Simulation summary

crystal & space group & case & method & remark & surface energy γ [J/m²] & measured \\
\hline
KO3Br & R3m & (11-20) surface, 9.1 Å film & r2SCAN & doubtful: it includes the strain energy of another functional's geometry & 0.2 & - \\
MnP-type nickel monosilicide(100) & - & 10.2 Å film & LDA (VWN) & doubtful: it includes the strain energy of another functional's geometry & 2.6 & - \\
Fe2CoNi & P4/mmm & (110) surface, 3.4 Å film & vdW-DF-C09 & doubtful: it includes the strain energy of another functional's geometry & 3.3 & - \\
rock-salt AgCl & Fm-3m & (001) surface, 13.6 Å film & MACE-MPA-0+D3(BJ) (machine-learned potential) & - & 0.4 & - \\
ordered Cd$_{0.5}$Zn$_{0.5}$O(11$\bar{2}$0) & No. 160 & 5.1 Å film & PBEsol & - & 1.0 & - \\
CoNiB(010) & No. 46 & 9.8 Å film & PBEsol & - & 3.3 & - \\
TaWMo & P3m1 & (11-20) surface, 4.5 Å film & EAM (force field) & - & 2.3 & - \\
W$_2$MoSi$_6$(001) & No. 69 & 20.4 Å film & WC & doubtful: it includes the strain energy of another functional's geometry & 2.5 & - \\
Al2O3 & R3m & (11-20) surface, 10.6 Å film & r2SCAN & doubtful: it includes the strain energy of another functional's geometry & 1.7 & Al2O3 (phase not stated): mean surface energy 0.905 J/m² (face) \\
AlBN$_2$(010) & No. 8 & 4.0 Å film & PBE & - & 2.5 & - \\
marcasite-type iron diselenide(010) & - & 17.4 Å film & r2SCAN & doubtful & 1.1 & - \\
K$_4$BePAs(11$\bar{2}$0) & No. 160 & 14.2 Å film & PBE & - & 0.3 & - \\
ilmenite-type nickel titanium oxide(0001) & - & 13.8 Å film & PBEsol+U & doubtful: it includes the strain energy of another functional's geometry & 2.1 & - \\
vanadium(IV) oxide(R) & - & (100) surface plane, 6.8 Å film & SevenNet-l3i5 (machine-learned potential) & - & 0.9 & - \\
Zr$_2$O$_2$STe(100) & No. 4 & 17.4 Å film & PBE & doubtful: it includes the strain energy of another functional's geometry & 0.7 & - \\
HfMoN$_2$(11$\bar{2}$0) & No. 187 & 5.5 Å film & PBE & - & 1.0 & - \\
Li2AgSn & F-43m & (110) surface, 7.0 Å film & PBE & - & 0.7 & - \\
RhAl$_3$(110) & No. 123 & 6.1 Å film & r2SCAN & doubtful: it includes the strain energy of another functional's geometry & 1.7 & - \\
L11 CoPt(10$\bar{1}$0) & No. 166 & 5.5 Å film & PBE & - & 1.9 & - \\
Ti$_3$SeS$_2$(010) & No. 8 & 8.2 Å film & RPBE & doubtful: it includes the strain energy of another functional's geometry & 1.3 & - \\
A7 elemental antimony(11$\bar{2}$0) & - & 10.9 Å film & revPBE+D3(BJ) & doubtful: it includes the strain energy of another functional's geometry & 0.8 & - \\
ordered ZnSe$_{0.2}$Te$_{0.8}$(100) & No. 82 & 9.5 Å film & PBE & doubtful: it includes the strain energy of another functional's geometry & 0.5 & - \\
copper diphosphide (CuP$_2$) & No. 14 & (001) surface plane, 6.8 Å film & PET-OMAD-S (machine-learned potential) & - & 1.4 & - \\
titanium monosilicide (TiSi) & No. 65 & (010) surface plane, 18.8 Å film & MACE-MPA-0 (machine-learned potential) & - & 1.2 & - \\
ordered WGe$_{0.5}$Si$_{1.5}$(001) & No. 74 & 12.0 Å film & MACE-MPA-0 (machine-learned potential) & - & 1.9 & - \\
emplectite (CuBiS$_2$) & - & (100) surface plane, 9.2 Å film & PET-OMat-S (machine-learned potential) & - & 0.3 & - \\
TiTa(010) & No. 65 & 6.9 Å film & PET-OMat-S (machine-learned potential) & - & 1.8 & - \\
Heusler Ru$_2$TiSn(110) & No. 225 & 4.4 Å film & PET-OMAD-S (machine-learned potential) & - & 2.0 & - \\
TiNbSi$_4$(010) & No. 38 & 5.3 Å film & PBE & doubtful: it includes the strain energy of another functional's geometry & 2.0 & - \\
δ′-NbN & P63/mmc & (10-10) surface, 10.3 Å film & SevenNet-0 (machine-learned potential) & - & 1.2 & - \\
TaNbC & P3m1 & (11-20) surface, 7.8 Å film & PET-OMAD-S (machine-learned potential) & - & 3.3 & - \\
rock-salt hafnium(III) nitride(001) & - & 4.5 Å film & MACE-MPA-0 (machine-learned potential) & - & 1.3 & - \\